| compound | symmetry | case | theory | lowest zone-centre optic mode frequency (negative when imaginary) [cm^-1] |
|---|---|---|---|---|
| Ti2Fe2Ir4CoNi3Ga4 | Fmm2, #42 | - | PET-OMat-S (machine-learned potential) | 83.74 |
| Zn8SeS3Te4 | C2 | - | PET-OMat-S (machine-learned potential) | 46.09 |
| CdHg4Se2Te3 | C2/m | - | PET-MAD-S 1.6 (machine-learned potential) | -36.34 |
| C4H10Se | P21, #4 | external pressure of 3 GPa | r2SCAN+D3(BJ) | 45.13 |
| Ag2SnSe3 | Cmc21, #36 | - | MACE-MPA-0 (machine-learned potential) | 24.96 |
| CH6F6N3As | R-3m, #166 | - | r2SCAN+D3(BJ) | 48.22 |
| C3H12GaN | R3m, #160 | external pressure of 8 GPa | vdW-DF3-opt1 | -273.2 |
| Y6RuO12 | R-3 | - | MACE-MPA-0 (machine-learned potential) | 99.67 |